Calculated properties

gaseous ReO2Cl2⁻, singlet, anion of: dichlorodioxorhenium by ωB97X-D3(BJ) -> Hirshfeld partial charge on rhenium 0.43 e, charge on each oxygen atom by Hirshfeld partitioning -0.38 e, charge on each chlorine atom by Hirshfeld partitioning -0.33 e
alpha-Al₂O₃ (space group R3̄c), Moᵢ by r²SCAN (remark: the guest may have taken a host atom's site; may be far off, from a poor partition) -> molybdenum Bader net charge at a total defect charge of +5 2.65 e, molybdenum Bader net charge at a total defect charge of +4 2.32 e, molybdenum Bader net charge at a total defect charge of +3 1.90 e
Br atom adsorbed on Mo(110) at an O precoverage of 10.7 nm⁻², supercell area of 1.12 nm² by RPBE//rev-vdW-DF2 (remark: the same calculation in rev-vdW-DF2 missed its lab check on clean surfaces; the layer has a lower arrangement that the search missed) -> Ead (negative = bound) -2.91 eV, change in E_ads with respect to the pristine surface (positive = less strongly bound) 0.54 eV
breakup of the free negative ion Ru(NH₂)⁻ into separated Ru and NH₂⁻ fragments by ωB97M-V//ωB97X-D3(BJ) (remark: not checked against measurements; a ground state's spin is unsure; spin-contaminated; an atom's spin-orbit lowering may be too small) -> ΔE of dissociation at 0 K 2.88 eV
CH3CH2C(O)CHCHCHCH adsorbed on Rh(111) by rev-vdW-DF2 (remark: this method missed its lab check) -> ΔE_form with CH₄, H₂O and H₂ gases as the energy reference 5.40 eV
InGaZnO₄ (space group P2/m), Vac_{O}, cation-ordered structure, O site coordinated by 1 Ga + 3 In, average distance 2.15 Å, total magnetic moment 0 μB for q = +2 and 1 μB for q = +1, metastable configuration for q = +1 by HISS + one-dimensional multiphonon theory with HSE06 coupling (remark: one charge is never the lowest (negative U); from an extrapolated curve; near or past the s-wave limit, so it only shows fast capture; such values missed their lab check badly, and real capture can be far faster) -> σn (direct multiphonon, 300 K, q = +2) 1.1e-12 cm²
cleavage of the Si–Si bond in the Si cluster model SiH(SiH₃)₂-SiH₃ by aqueous NH₂O⁻, associative attack at 1 molar etchant, with 3 more water molecules included explicitly by ωB97M-V/SMD//B3LYP-D4 (remark: this method missed its lab check; the change with temperature is unreliable) -> activation free energy at 80 °C (largest rise from the reactants or any earlier minimum) 74.8 kJ/mol, per-bond log10 TST rate (rate in s⁻¹) for 1 M etchant at T = 80 °C 1.8
gas-phase reaction Ti(C5Me5)(OMe)3 + H2 → Ti(C5Me5)H(OMe)2 + MeOH by ωB97M-V//PBE0-D3(BJ) (remark: not checked against measurements) -> enthalpy of activation, ΔH‡, at T = 298 K for a single step, with separated reactants as the zero of enthalpy 130.2 kJ/mol, Δ‡G (one step, 298 K, 1 bar, from separated reactants) 169 kJ/mol, Δ‡G (one step, 500 K, 1 bar, from separated reactants) 195 kJ/mol, Δ‡G (one step, 700 K, 1 bar, from separated reactants) 222 kJ/mol
N on S's site beside a vacancy of S across the layer in free-standing monolayer 2H-MoS2 by rev-vdW-DF2 (remark: not checked against measurements) -> Eb (neutral defects, positive = bound) 0.72 eV
Sm-doped monoclinic ZrO₂ (P21/c) with Sm on 18.8% of cation sites and charge-compensating vacancies on 4.69% of O sites, stress-free, Zr₂₆Sm₆O₆₁ SQS supercell, one configuration by HSE (remark: not checked against measurements; 4f levels left out) -> computed VBM–CBM gap (counting any defect levels) 5.3 eV
β-Si3N4 (space group P63/m), S on N's site, on the 2c site with 3 Si neighbours at a mean 1.73 Å by r²SCAN -> nearest-neighbor S-Si distance (charge state -1) 2.03 Å, off-center distance of the S dopant, charge state -1 0.20 Å
TiSi₂ (space group Fddd), Vac_{Si}, axes labelled so that c > b > a by r²SCAN (remark: not checked against measurements) -> migration volume along a 3.1 Å³, effective attempt frequency ν* from the Vineyard formula, a direction 2.4 THz, imaginary mode frequency at the transition state (absolute value), hop along a 1.5 THz
neutral Fe atom interacting with a neutral Bi atom in vacuum, spin-polarized (unrestricted), lowest state found by scalar-relativistic LDA (remark: unlike r2SCAN's) -> net number of unpaired electrons at 2 Å 1, net number of unpaired electrons at 2.2 Å 3, net number of unpaired electrons at 2.4 Å 3
perovskite SrHfO₃ with 1 Ga and 1 Ta both substituting for Hf per 8 formula units, most stable of the configurations tested, unstressed P1̄ structure by HSE06 on r2SCAN+rVV10 geometries (remark: not checked against measurements) -> computed VBM–CBM gap 5.1 eV
α-Pt₂Si, monocrystalline with (111) top facet, current flow in the plane of that facet and normal to [11̄0], zero surface specularity by r2SCAN + a Boltzmann size-effect model (remark: not checked against measurements; its bulk resistivity comes from a calculation that missed its lab check) -> ρ_film (5 nm, 295 K) 10.1 μΩ cm, ρ_film (10 nm, 295 K) 7.28 μΩ cm, ρ_film (20 nm, 295 K) 5.62 μΩ cm
surface-bound SiH₃Br on silicon-terminated Mo₅Si₃(110) by rev-vdW-DF2 (remark: this method missed its lab check on binding energies) -> harmonic Gibbs free energy of adsorption at 10 Pa and 200 °C -0.13 eV, harmonic Gibbs free energy of adsorption at 10 Pa and 300 °C 0.13 eV, harmonic Gibbs free energy of adsorption at 10 Pa and 400 °C 0.38 eV